formula	system	method	remark	Si-H bond length within the adsorbate [Å]	Si-Cl bond length within the adsorbate [Å]
SiH3Cl adsorbed on Si-terminated C54-TiSi2(111) precovered with 3.7 N(CH3)2 per nm²	1.36 nm² cell	rev-vdW-DF2	an adsorbed state may be short-lived; it may split as it lands	1.49	2.08
SiH3Cl on CH3-precovered (4.8 nm⁻²) Si-terminated tetragonal WSi2(112)	simulation cell of 1.24 nm² in the surface plane	rev-vdW-DF2	-	1.49	2.07